Simulation summary

formula & space group & case & method & remark & result & experiment \\
\hline
NiMnIn2O6 & P21/c & transition: Curie & HSE06 fit to orders, Monte Carlo & - & HSE06 Curie temperature by total-energy mapping 74 K & - \\
Cu2ZnSiTe3S & P1 & - & DFT-r2SCAN & - & shear modulus of elasticity 30 GPa; E-modulus 77 GPa & - \\
Mg$_{2}$O$_{3}$V & P$\bar{3}$m1, #164 & - & r2SCANh & - & volume 9.4 Å³ per atom & - \\
CsHgTl$_{4}$ & P$\bar{6}$m2, #187 & - & r2SCAN, with independent particles & - & film k at 193 nm 1.18; optical constant n of the film at a wavelength of 193 nm 0.79; film thickness required to reach an optical density of 3 at 193 nm 97 nm & - \\
Ir$_{2}$Sn$_{2}$Sr$_{3}$ & Pbcm, #57 & - & r2SCAN+rVV10 & - & formation energy -0.60 eV/atom & - \\
AsCdNdO & P4/nmm, #129 & - & DFT-HSE06 & 4f levels left out & calculated bandgap energy 1.75 eV & - \\
GeO$_{5}$Sc$_{2}$ & C2/c, #15 & - & r2SCAN, of the electrons alone, at long wavelengths & - & double refraction 0.020; refractive index (RI) 1.916 & - \\
Na$_{2}$O$_{2}$Pt & Immm, #71 & - & Boltzmann equation in r2SCAN & - & wave-like tunneling fraction of the lattice thermal conductivity at 300 K from the Boltzmann transport equation with r2SCAN 0.87 %; ratio of maximum to minimum directional lattice thermal conductivity at 300 K from the Boltzmann transport equation with the r2SCAN functional 7.12; lowest directional κ$_{L}$ at 300 K (r2SCAN, phonon BTE) 6.67 W/m·K; mean phonon Γ/ω at 300 K (r2SCAN BTE) 1.41 %; r²SCAN-calculated mean κ$_{ph}$ at 300 K 21.28 W/m·K & - \\
C$_{3}$V$_{2}$Zr$_{2}$ & C2/m, #12 & - & DFT-r2SCAN & - & bulk modulus K 207 GPa & - \\
TeV$_{3}$ & Pm$\bar{3}$n, #223 & - & DFT-r2SCAN & - & energy width of the hyperbolic regime 0.00 eV; metric chroma (C*) 1; CIELAB lightness 84.2; a* 1; b* value 0.0; smallest eigenvalue of the plasma frequency tensor 3.78 eV & - \\
SiTc$_{2}$ & I4/mmm, #139 & - & DFT-r2SCAN & - & bulk modulus K 298 GPa & - \\
Mg$_{2}$S$_{3}$Zn & Cc, #9 & (010) facet & DFT-r2SCAN & - & ionization potential (IP) 6.69 eV & - \\
KMn$_{4}$Se$_{8}$ & R$\bar{3}$m, #166 & - & DFT-r2SCAN & the magnetic order is undecided & magnetization M 1.00 Bohr magnetons per atom & - \\
Sb2O(SO4)2 & P41212 & - & HSE06, of the electrons alone, at long wavelengths & - & double refraction 0.091; refractive index (RI) 1.702 & - \\
DyLu2Co9 & R-3m & - & DFT-PBEsol & - & mass density 10.69 g/cm³; E$_{hull}$ (compound itself excluded from the hull) -9 meV/atom; Fermi-level density of states 1.28 per eV per atom & - \\
Ag$_{2}$BGaS$_{4}$ & I$\bar{4}$, #82 & temperature: 600, bands: hse06, carriers: electrons, doping: 19 & r2SCAN's bands fitted to HSE06's (with spin-orbit coupling) & - & bandgap of the input band structure (HSE06 with SOC) 2.80 eV & - \\
SnTe$_{2}$ & P$\bar{3}$m1, #164 & - & optB86b-vdW & - & volume 31.1 Å³ per atom & - \\
AgBaO$_{2}$ & P4/mmm, #123 & (201) facet & DFT-r2SCAN & - & γ$_{surf}$ 0.81 J m⁻² & - \\
AgInSTe & I2$_{1}$2$_{1}$2$_{1}$, #24 & - & DFT-r2SCAN & - & magnetization M 0.00 Bohr magnetons per atom & - \\
Bi2MgSnO6 & R3 & - & DFT-HSE06 & - & calculated E$_{g}$ (direct) 4.45 eV & - \\
ordered AlSb$_{0.125}$As$_{0.875}$ & F$\bar{4}$3m, #216 & - & r2SCANh & - & volume 23.5 Å³ per atom & - \\
Ba6SnO2 & C2/m & (11-2) surface & r2SCAN+rVV10 & - & vacuum work function 2.31 eV & - \\
Pb2Bi2Te4S & P-3m1 & - & perturbation theory (r2SCAN) & - & ε$_{∞}$ (AMSET input) 20.8 & - \\
Co4Ru3 & I4/mmm & - & DFT-r2SCAN & - & volume 12.2 Å³ per atom & - \\
MgZn2Se3 & Cmc21 & - & DD-r2SCANH with spin-orbit coupling & - & calculated bandgap energy 3.36 eV & - \\
Na2Ga2GeS6 & Fdd2 & - & TASK & - & calculated difference between the minimum direct gap and the fundamental gap with the TASK functional 0.14 eV & - \\
Cu2HgGeSeS3 & Cm & - & DFT-HSE06 & - & calculated bandgap energy 0.94 eV & - \\
Ca2InPN4 & P21 & - & DFT-r2SCAN & - & aa component of the lattice thermal conductivity tensor at 300 K (BTE with r2SCAN force constants) 7.24 W/m·K; κ$_{L}$ along b at 300 K (r2SCAN, phonon BTE) 6.22 W/m·K; lattice thermal conductivity along the c axis at 300 K (BTE, r2SCAN) 8.08 W/m·K; phonon mean-free-path at a normalised accumulated thermal conductivity of 0.5 at 300 K (Peierls–Boltzmann equation, r²SCAN) 63.4 nm; average lattice thermal conductivity κ$_{L}$ at 300 K without isotope scattering (Boltzmann transport equation, r2SCAN) 7.15 W/m·K; Γ$_{4ph}$/Γ$_{total}$ of heat-carrying phonons at 300 K (r2SCAN, BTE) 4.7 % & - \\
CoCuGe$_{2}$Ni & Pmma, #51 & - & DFT-r2SCAN & - & volume 12.7 Å³ per atom & - \\
Co$_{25}$Ti$_{4}$ & I$\bar{4}$3m, #217 & - & DFT-r2SCAN & - & formation energy -0.10 eV/atom & - \\
columbite O$_{2}$Ti & - & - & r2SCANh & - & formation energy -3.36 eV/atom & O2Ti (rutile, P42/mnm): formation enthalpy -944 kJ/mol (298 K) \\
Cu2VO3(AsO4) & Cc & temperature: 300 & r2SCAN+U & - & r2SCAN+U BTE 4ph share of heat-carrying phonon scattering at T = 300 K 39.9 %; mean free path at which the normalized cumulative κ$_{ph}$ reaches 0.5 at 300 K in r²SCAN+U BTE calculations 1.2 nm & - \\